Calculated properties

- the reaction SiH3N(CH3)2* → N(CH3)2* + SiH3* on Si-terminated tetragonal MoSi2(112) precovered with 14.5 F per nm², 1.24 nm² cell: harmonic transition-state theory on rev-vdW-DF2 (remark: this method missed its lab check on clean surfaces' barriers; the surface itself rearranges; the layer has a lower arrangement that the search missed; the barrier may be too high, as the path starts above the reactants' lowest state; the layer rearranges into a higher form than its reference, and a lower one may exist; may include a further rebuilding of the surface; may be too fast, as any rise to the separated fragments isn't counted) log10 of the forward rate constant in s⁻¹ (200 °C) -19.0, log10 of the forward rate constant in s⁻¹ (300 °C) -13.7, log10 of the forward rate constant in s⁻¹ (400 °C) -9.9
- gaseous HOCH2CH2OH, name: ethylene glycol: binary-encounter-Bethe (BEB) theory on G0W0 levels//ωB97X-D3(BJ) (remark: not checked against measurements) electron energy at the peak of the ionization cross section 86 eV
- amorphous SiO2 of ordinary density, built by bond switching, reaction Si-O + H2 → Si-H + H-O of one molecule with one Si-O bond, at one 1.6 Å bond picked as typical, with the attacked Si bonded to 4 O, and the leaving O to 2 Si at an angle of 147° to the bond: transition-state theory on r2SCAN+rVV10 (remark: not checked against measurements; the glass is a bond-switching model; no tunnelling or back reaction) log10 of the prefactor in s⁻¹ (including the zero-point term, 25 °C) 8.0, log10 of the rate constant in s⁻¹ (once the molecule is beside the bond, 400 °C) -14.1, log10 of the rate per bond in s⁻¹ (in equilibrium with the gas at 1 bar, 400 °C) -15.8, log10 of the prefactor in s⁻¹ (including the zero-point term, 400 °C) 8.3, log10 of the rate constant in s⁻¹ (once the molecule is beside the bond, 900 °C) -4.6, log10 of the rate per bond in s⁻¹ (in equilibrium with the gas at 1 bar, 900 °C) -6.3
- GaMe3 adsorbed on bare WC(0001), ending in W, coverage 1.14 per nm², intact: rev-vdW-DF2 (remark: at best metastable, as a reacted form is lower in r2SCAN+rVV10) shortest bond from adsorbate Ga to surface W 2.73 Å
- In-Ga-Zn oxide (amorphous, 1:3:2 metal atomic ratio), O atom (bonded to 2 In and 1 Zn at 1.86 to 2.09 Å), defect-free quenched configuration #6: r2SCAN meta-GGA (remark: such values missed their lab check; a learned potential made the glass) quadrupole coupling C_Q of ¹⁷O 4.25 MHz, field-gradient asymmetry η 0.81
- gas-phase abstraction by NH2 from Cu(N,N'-dimethylacetamidinate), giving Cu(CH3NC(CH3)NCH2) + NH3, Me-amd: N,N'-dimethylacetamidinate: PBE0-D3(BJ)//ωB97X-D3(BJ) (remark: the same calculation in ωB97M-V missed its lab check on transition metals' reaction enthalpies) reaction enthalpy at 298 K -123.3 kJ/mol
- β-Si3N4(0001) with 6.0 NH2 and 6.0 NH per nm², reaction N-TaCl4* + N2H4 → N-TaCl3(NHNH2)* + HCl (co-reactant's ligand exchange; following N-H* + TaCl5 → N-TaCl4* + HCl; the grafted Ta is bonded to one N of the surface; one surface proton has also moved), 1.50 nm² cell: transition-state theory on rev-vdW-DF2//r2SCAN+rVV10 (remark: r2SCAN+rVV10 missed its lab check on barriers; a higher saddle may lie on the way; other bonds change too; the products lie above the transition state) log10 of the rate of crossing the barrier in s⁻¹ (from the gas at 1 Torr, per free site, 200 °C) -2.9, log10 of the rate of crossing the barrier in s⁻¹ (from the gas at 1 Torr, per free site, 300 °C) -2.3, log10 of the rate of crossing the barrier in s⁻¹ (from the gas at 1 Torr, per free site, 400 °C) -1.9, log10 of the rate constant of crossing the barrier in s⁻¹ (from the adsorbed state, 100 °C) -3.8, log10 of the rate constant of crossing the barrier in s⁻¹ (from the adsorbed state, 200 °C) -0.6, log10 of the rate constant of crossing the barrier in s⁻¹ (from the adsorbed state, 300 °C) 1.4
- the aqueous oxidation of the Si-Ge bond of Si(OH)3-Ge(GeH3)3 (a cluster model of SiGe) by H2O2, 3 further explicit waters, etchant at 1 mol/L, multistep oxidation: ωB97M-V/SMD//B3LYP-D4 (remark: this method missed its lab check; ωB97M-V's barriers for Ge and SiGe are far above those from measured etch rates) Gibbs energy barrier at 25 °C (largest rise from the reactants or any minimum reached first) 87.5 kJ/mol, log10 of the Eyring rate per bond in s⁻¹ (25 °C, 1 mol/L of etchant) -2.5, log10 of the second-order Eyring rate constant per bond in L mol⁻¹ s⁻¹ (25 °C, dilute limit) -2.5
- amorphous SiOCN with 11% H (modelled as Si40O40N18C10H14), reaction Si-C + CH3OH → Si-OCH3 + H-C of one molecule with one Si-C bond, at one 1.88 Å bond picked as typical, with the attacked Si bonded to 2 O, 1 N and 1 C, and the leaving C to 2 H and 2 Si at angles of 106°, 106° and 129° to the bond, at the transition state: r2SCAN+rVV10 (remark: the glass is a bond-switching model) Bader charge of the attacked Si 3.14 e, Bader charge of the leaving C -1.35 e, Bader charge of the molecule's O -1.30 e, Bader charge of the transferred H 0.53 e
- indium zinc oxide (amorphous, 1 In per 1 Zn), O atom (bonded to 1 In and 2 Zn; 3.14 Å from the defect) at an O vacancy with one H 3.6 Å away (charge -1; as H on metal; the missing O was bonded to 1 In and 3 Zn; the metals nearest to the vacant site are In at 2.0 Å, Zn at 2.1 Å, In at 2.4 Å, In at 2.6 Å and Zn at 3.1 Å): HSE06 on r2SCAN geometries (remark: such values missed their lab check; a learned potential made the glass; it may ionize in a larger cell; metals trap two of the electrons, and in HSE06 such forms are almost never as stable as charge +1) quadrupole coupling C_Q of ¹⁷O 4.24 MHz
- hydroxylated monoclinic ZrO2(001), with 7.5 bridging OH per nm², surface O atom (bonded to 2 Zr, and to Al of the adsorbate; 0.2 Å below the adsorbate-free surface's top heavy atom) beside the adsorbed product of the step O-H* + AlCl3 → O-AlCl2* + HCl, coverage 0.93 per nm²: r2SCAN on r2SCAN+rVV10 geometries (remark: the product may have lower forms) Bader charge of O (ground state) -1.42 e, Bader charge of O (with the core hole, counting its charge) -0.85 e
- CH2CHCH2-precovered Mo(321) (2.7 CH2CHCH2 per nm²) with adsorbed NH2, A = 1.11 nm²: RPBE//rev-vdW-DF2 (remark: the same calculation in rev-vdW-DF2 missed its lab check on clean surfaces) formation energy (against NH3(g) and H2(g)) -0.59 eV, change in adsorption energy from the clean surface (positive if weaker) 0.72 eV
- bare Rh(111), O atom (bonded to C and Ti) of intact adsorbed Ti(OMe)4, coverage 1.01 per nm²: PBEsol ΔSCF on r2SCAN+rVV10 geometries (remark: its lab check passed, but had no case like this) core-level O 1s binding energy (from the Fermi level, calibrated to one measured line) 530.83 eV
- the reaction Sc(Me-amd)2* + H* → Sc(Me-amd)* + HMe-amd* on Sc/Si-terminated ScSi(010) (axes c < a < b), HMe-amd: N,N'-dimethylacetamidine, Me-amd: N,N'-dimethylacetamidinate: harmonic transition-state theory on optB88-vdW//rev-vdW-DF2 (remark: the same calculation in rev-vdW-DF2 missed its lab check on barriers; the saddle is only one stage's, and another may be higher; DFT didn't follow the whole path) log10 of the forward rate constant in s⁻¹ (200 °C, per site at unit coverages) -19.7, log10 of the forward rate constant in s⁻¹ (300 °C, per site at unit coverages) -14.0, log10 of the forward rate constant in s⁻¹ (400 °C, per site at unit coverages) -10.0, log10 of the backward rate constant in s⁻¹ (300 °C, per site at unit coverages) 10.0
- In-Ga-Zn oxide (amorphous, 1:3:6 metal atomic ratio), O atom (bonded to 1 Ga and 3 Zn; 3.29 Å from the defect) at interstitial H (charge -1; as a hydroxyl; nearest metals Zn at 2.5 Å, Ga at 2.5 Å, Zn at 2.5 Å, Ga at 2.7 Å and Zn at 3.0 Å): LAK on r2SCAN geometries (remark: such values missed their lab check; a learned potential made the glass; metals trap two of the electrons, and in HSE06 such forms are almost never as stable as charge +1; includes a lasting rearrangement of the glass) quadrupole coupling C_Q of ¹⁷O 2.13 MHz
- hydroxylated hexagonal La2O3(0001) surface with 10.0 OH/nm², reaction O-H* + TaCl5 → O-TaCl4* + HCl (first ligand exchange), surface supercell of 1.20 nm²: HSE06-D3(BJ)//r2SCAN+rVV10 (remark: not checked against measurements) reaction energy (from the separated reactants to the separated products) -2.60 eV, reaction energy (from the separated reactants to the adsorbed products, before desorption) -2.96 eV, desorption energy of the gaseous product 0.37 eV